Computed values

Q: What does HSE06 give for CuAlSe<sub>2</sub> (space group P4<sub>2</sub>/m) ((001) plane strained biaxially by +0.75%)?
A: The lattice constant a is 6.148 Å, the lattice constant c is 6.176 Å, the mass density is 3.534 g/cc, the mean distance to the closest neighbouring atom is 2.323 Å, the min. Se–1NN distance is 2.292 Å and the longest Se bond length in the first coordination shell is 2.416 Å.
Measurements on unstrained CuAlSe2 (chalcopyrite, I-42d) find a density of 4.7 g/cm³.

Task: estimate the HSE06 result for Co2AgAl (space group P3m1) (-1% uniaxial strain along [1-100]).
Answer: cell volume per atom 14.3 Å³/atom

Task: estimate the rev-vdW-DF2 result for ordered LaW<sub>2</sub>Si<sub>0.5</sub>Ge<sub>1.5</sub>C (space group I4mm).
Answer: electronic DOS in a window of about ±0.4 eV centered on the Fermi energy 0.452 states/eV per atom

Task: estimate the TPSS result for ZrSiC<sub>2</sub> (space group P6<sub>3</sub>mc).
Answer: calculated minimum direct band gap 0.899 eV

Q: What does PET-OMat-S+D3(BJ) (machine-learned potential) give for delafossite AgAlO<sub>2</sub> (space group R-3m) ((0001) plane strained biaxially by -0.5%)?
A: The strain energy is 0.635 meV atom⁻¹ and the ⟨σ<sub>∥</sub>⟩ (tension positive) is -1.869 GPa.

Q: What does GW (G₀W₀@r2SCAN) give for RbK₂ReO₄ (rubidium potassium rhenium oxide) (space group I4̄, tetragonal) (at a pressure of 5 GPa)?
A: The calculated minimum direct band gap is 5.062 eV.

Q: What does SCAN+rVV10 give for BaPtAu<sub>4</sub> (space group Cmmm) (at a pressure of 2 GPa)?
A: The cell volume per atom is 20.4 Å³/atom.

Q: What does PBEsol give for MgLa<sub>4</sub>Cu (space group P4/mmm) (remark: doubtful)?
A: The electronic DOS in a window of about ±0.2 eV centered on the Fermi energy is 1.113 states/eV per atom.